{"formula": "WSe2/MoSe2/MoSe2 heterotrilayer (top to bottom) with stacking order AbA CaC AbA", "case": "stacking order: bottom → top, anions: uppercase, in-plane lattices: strained to match", "xc": "rev-vdW-DF2 with spin-orbit coupling", "remark": "not checked against measurements", "share of the CBM partial charge density in layer 2 from the bottom [%]": 58, "share of the CBM partial charge density in layer 3 from the bottom [%]": 13}
{"formula": "stack of MoS2, MoS2 and WS2 (bottom to top) in AbA BcB AbA stacking", "case": "stacking order: bottom → top, anions: uppercase, in-plane lattices: strained to match", "xc": "rev-vdW-DF2 with spin-orbit coupling", "remark": "not checked against measurements", "share of the CBM partial charge density in layer 2 from the bottom [%]": 41, "share of the CBM partial charge density in layer 3 from the bottom [%]": 13}
{"formula": "stack of α-In2Se3 (fourfold side down), α-In2Se3 (fourfold side down) and α-In2Se3 (fourfold side up) (bottom to top) in AbBcA BaAcB AcBbA stacking", "case": "sites labeled bottom to top, uppercase for anions and lowercase for cations", "xc": "HSE06 on r2SCAN+rVV10 geometries", "remark": "not checked against measurements", "share of the CBM partial charge density in layer 2 from the bottom [%]": 7, "share of the CBM partial charge density in layer 3 from the bottom [%]": 1}